When orthorhombic WGa3 (Pmm2) is calculated with HSE06, the density of states within about 0.2 eV of the Fermi energy is 0.266 states/eV per atom and the average electron speed at the Fermi level is 6.368 10⁵ m/s.

We ran r2SCAN on Pt3Pd6Tl2Cd (C2/m) and found that its density of states within about 0.4 eV of the Fermi energy is 0.746 states/eV per atom and its maximum zone-centre vibrational frequency of the computational cell is 184.8 cm-1.